{"compound": "otherwise clean Si(001)-2×1", "system": "reaction GeH3* → GeH2* + H* (decomposition of an adsorbed fragment; the group's H moves to a surface Si atom that is three or more bonds from its site, and its Ge atom bonds to a surface Si atom that is two bonds from its site) at the two atoms of one dimer (Si-GeH3 and Si-H), 2.36 nm² cell", "method": "transition-state theory on RPBE//r2SCAN+rVV10", "remark": "r2SCAN+rVV10 missed its lab check on barriers; a lower path may exist; its electronic state is in doubt; the path was followed in a higher electronic state", "log10[k(400 °C)/s⁻¹]": 6.5, "log10[k(600 °C)/s⁻¹]": 7.9, "log10[k(800 °C)/s⁻¹]": 8.9, "log10[k(1000 °C)/s⁻¹]": 9.5}